Simulation summary

Mg3ZnSn2Si2O12 [P1] was studied in SevenNet-l3i5+D3(BJ) (machine-learned potential), where its Hill-averaged shear modulus GH equals 46.13 GPa, its polycrystalline Young's modulus (Hill) equals 120.5 GPa, its ν_VRH equals 0.306, its longitudinal wave speed cL in a polycrystal equals 6.001 km s⁻¹, its transverse sound velocity vt of the polycrystalline aggregate equals 3.170 km s⁻¹ and its Debye temperature from elastic constants equals 470.4 K.

Within PBEsol, CdLi4As2 [R-3m] is found to have a D(E) averaged from about 0.2 eV below to about 0.2 eV above EF of 0.103 states/eV per atom.

Within PBEsol, BeMn3Te4 [P-4m2] (+2.25% uniaxial strain along [110]) is found to have a mh* (harmonic average over directions) of 0.786 mₑ, a largest atomic spin magnetic moment of 4.093 μ_B, a ΔE vs. the undeformed cell of 1.082 meV per atom and a uniaxial stress σ (positive in tension) of 0.593 GPa.

Within PBEsol, TiNi2Pd2Cu3 [P4mm] (on the lattice of MnNi2Pd2Cu3) is found to have an average nearest-neighbor distance of 2.497 Å and an average Ti-site bond length (12 nearest neighbors) of 2.586 Å.

CeMnCuGe2 [I-4m2] was studied in MACE-MPA-0 (machine-learned potential), where its incompressibility equals 85 GPa.

Within GFN1-xTB (tight binding), MoWZr2S8 [P3m1] (remark: doubtful: it relaxed to a cell whose proportions differ from the given one's by over 8%) is found to have a theoretical electronic band gap of 0.16 eV.

NiCuAl [Imma] (at 6 GPa) was studied in rVV10, where its theoretical electronic band gap equals 0.00 eV.

Within MS-B86bl, Fe5Pt2PdNi2 [P4/mmm] (remark: doubtful: it includes the strain energy of another functional's geometry) is found to have a heat of formation of -0.17 eV atom⁻¹.

Cr2Rh2CoNi [Pm] was studied in LDA, where its D(E) averaged from about 0.2 eV below to about 0.2 eV above EF equals 1.135 states/eV per atom.

Within rVV10, ordered InAs0.5P0.5 [P4/mmm] (+1.5% shear strain between [001] and [110]) (remark: doubtful) is found to have an average band velocity magnitude at EF of 6.353 10⁵ m/s.

Ti3Co2Cu [P4/mmm] was studied in HSE06, where its D(E) averaged from about 0.2 eV below to about 0.2 eV above EF equals 0.847 states/eV per atom.

Within HSE06, TiW5Al2 [P-4m2] is found to have an elastic constant C33 of 472.7 GPa, an elastic constant C44 of 103.5 GPa, a ν_VRH of 0.276, a longitudinal wave speed cL in a polycrystal of 5.501 km s⁻¹, a transverse sound velocity vt of the polycrystalline aggregate of 3.061 km s⁻¹ and a Debye temperature from elastic constants of 408.6 K.